First-principles data

At the PBE0@PBE level, Al1 Nb1 O6 Pb2 (space group P4/mmm, No. 123) shows a computed band gap of 3.0 eV.